Simulation summary

Formula; Case; Method; Remark; Ligand-uptake reaction energy [eV]
(111) surface of CaF₂; reaction Ca(OCH3)* + F* + Si(CH3)3(OCH3)(g) → Ca(OCH3)2* + SiF(CH3)3(g) at a top Ca atom (originally bonded to 7 F), A = 1.52 nm² per surface cell; RPBE//r2SCAN+rVV10; not checked against measurements; 0.31
GaF₃ (011̄2) facet at its site of sixfold coordination; reaction GaBr* + F* + SiBr4(g) → GaBr2* + SiFBr3(g) at a top Ga atom (originally bonded to 6 F), A = 2.01 nm² per surface cell; rev-vdW-DF2//r2SCAN+rVV10; "not checked against measurements; a state may be metastable"; -0.52
fluorinated rutile SnO₂(110) surface with F coverage of 9.3 nm⁻²; reaction Sn(HCOO)3* + F* + HCOOH(g) → Sn(HCOO)4* + HF(g) at a top Sn atom (originally bonded to 5 O and 1 F), A = 1.29 nm² per surface cell; RPBE//r2SCAN+rVV10; "not checked against measurements; a state may be metastable; sensitive to the slab's thickness"; 0.98
(011̄2) surface of InF₃; reaction In* + THF(g) → In(THF)* at a top In atom (originally bonded to 6 F), A = 1.17 nm² per surface cell; ωB97M-V//r2SCAN+rVV10; not checked against measurements; -1.04
F-covered monoclinic HfO₂(1̄11), 18.3 F atoms/nm²; "reaction Hf(C2H5)3* + F* + Zn(C2H5)2(g) → Hf(C2H5)4* + ZnF(C2H5)(g) at a top Hf atom (originally bonded to 6 F; already out on the surface, 6.3 Å from its lattice site), rebuilt surface geometry, in-plane cell area 1.31 nm²"; rev-vdW-DF2//r2SCAN+rVV10; "not checked against measurements; includes a rearrangement of the surface; the surface has many rebuilt forms, and lower ones may exist; the surface is metastable, as it has a lower form"; 1.79
(100) surface of HfF₄; reaction Hf* + F* + Hdmae(g) → Hf(dmae)* + HF(g) (dmae = 2-dimethylaminoethoxide) at a top Hf atom (originally bonded to 6 F), A = 1.52 nm² per surface cell; rev-vdW-DF2//r2SCAN+rVV10; not checked against measurements; -1.01
amorphous SiO₂ with 1.4 free OH per nm²; reaction Si(acac)3* + Hacac(g) → Si(acac)4* + H* (on O) at a top Si atom (originally bonded to 4 O), A = 1.45 nm² per surface cell; RPBE//r2SCAN+rVV10; "not checked against measurements; a state may be metastable; another Si also takes a fifth neighbour, which the equation doesn't show; crowded by its periodic images; one patch of a glass that a learned potential made; the site is in a strained three-membered ring; the surface is metastable, as it has a lower form"; 0.65
(001) surface of SnF₄; reaction Sn* + N2H4(g) → Sn(N2H4)* at a top Sn atom (originally bonded to 6 F), A = 1.65 nm² per surface cell; ωB97M-V//r2SCAN+rVV10; not checked against measurements; -1.62
(011̄2) surface of α-AlF₃ at its hexacoordinate site; reaction Al(acac)* + F* + Sn(acac)2(g) → Al(acac)2* + SnF(acac)(g) at a top Al atom (originally bonded to 6 F), A = 1.92 nm² per surface cell; ωB97M-V//r2SCAN+rVV10; "not checked against measurements; a state may be metastable"; -0.40
(1̄11) surface of HfF₄; reaction Hf(NMe2)* + F* + HNMe2(g) → Hf(NMe2)2* + HF(g) at a top Hf atom (originally bonded to 6 F), A = 1.78 nm² per surface cell; HSE06-D3(BJ)//r2SCAN+rVV10; "not checked against measurements; a state may be metastable"; 0.86
(110) surface of CuCl; reaction Cu* + NMe3(g) → Cu(NMe3)* at a top Cu atom (originally bonded to 3 Cl), A = 1.60 nm² per surface cell; rev-vdW-DF2//r2SCAN+rVV10; "not checked against measurements; the whole slab distorted, so it may not be the real surface"; -0.90
α-PdCl2(110); reaction Pd(NMe3)* + NMe3(g) → Pd(NMe3)2* at a top Pd atom (originally bonded to 4 Cl), 1.55 nm² cell; RPBE//r2SCAN+rVV10; "not checked against measurements; a state may be metastable"; 0.34
(110) surface of NiF₂; reaction Ni* + F* + H2(g) → NiH* + HF(g) at a top Ni atom (originally bonded to 5 F), A = 1.20 nm² per surface cell; rev-vdW-DF2//r2SCAN+rVV10; "not checked against measurements; its electronic state is in doubt"; 0.54
fluorinated α-phase Al₂O₃(0001) with 10.2 F per square nanometre; reaction Al* + F* + HCl(g) → AlCl* + HF(g) at a top Al atom (originally bonded to 3 F and 3 O), rebuilt surface geometry, in-plane cell area 1.37 nm²; HSE06-D3(BJ)//r2SCAN+rVV10; "not checked against measurements; the surface has many rebuilt forms, and lower ones may exist"; -0.14
bare (010) face of beta-phase Ga₂O₃; reaction GaCl3(N2H4)* + N2H4(g) → GaCl3(N2H4)2* at a top Ga atom (originally bonded to 3 O), A = 1.37 nm² per surface cell; ωB97M-V//r2SCAN+rVV10; "not checked against measurements; a state may be metastable; the surface is metastable, as it has a lower form"; -1.28
(100) surface of LiF; reaction Li* + F* + H2O(g) → Li(OH)* + HF(g) at a top Li atom (originally bonded to 5 F), A = 1.18 nm² per surface cell; ωB97M-V//r2SCAN+rVV10; not checked against measurements; 0.97
α-Fe₂O₃ (011̄2), clean surface; reaction Fe(HCOO)* + HCOOH(g) → Fe(HCOO)2* + H* (on O) at a top Fe atom (originally bonded to 5 O), A = 1.35 nm² per surface cell; HSE06-D3(BJ)//r2SCAN+rVV10; "not checked against measurements; a state may be metastable"; -1.59
chlorinated m-HfO₂(1̄11), Cl areal density 9.2 × 10¹⁴ cm⁻²; reaction Hf(tfac)2* + Cl* + Htfac(g) → Hf(tfac)3* + HCl(g) (tfac = trifluoroacetylacetonate) at a top Hf atom (originally bonded to 4 O and 3 Cl), A = 1.31 nm² per surface cell; ωB97M-V//r2SCAN+rVV10; "not checked against measurements; crowded by its periodic images; includes the strain of a crowded layer; may include a rearrangement of the surface"; -0.21
amorphous ZrF4; reaction Zr(NH3)* + NH3(g) → Zr(NH3)2* at a top Zr atom (originally bonded to 6 F), 1.39 nm² cell; r2SCAN+rVV10; "not checked against measurements; one site of one small amorphous model"; -1.39
5-fold site on the FeF₃(011̄2) surface; reaction Fe* + F* + SiBr4(g) → FeBr* + SiFBr3(g) at a top Fe atom (originally bonded to 5 F), A = 1.33 nm² per surface cell; HSE06-D3(BJ)//r2SCAN+rVV10; "not checked against measurements; a state may be metastable"; -0.60
bare bixbyite Y₂O₃(111) surface; reaction Y(CF3COO)2* + CF3COOH(g) → Y(CF3COO)3* + H* (on O) at a top Y atom (originally bonded to 5 O), A = 1.94 nm² per surface cell; HSE06-D3(BJ)//r2SCAN+rVV10; "not checked against measurements; a state may be metastable"; -2.29